Computed values

YbAu3 (space group No. 59), (011) slab / DFT (PBEsol) / vacuum work function: 4.79 eV
ScNi6Ge4 (space group No. 166), (11-20) slab / r2SCAN meta-GGA / vacuum work function: 4.44 eV
BaPt2SnSb (space group No. 11), (100) slab / r2SCAN meta-GGA / vacuum work function: 3.76 eV
Hf3AlN (space group No. 63), (010) slab / r2SCAN meta-GGA / vacuum work function: 4.76 eV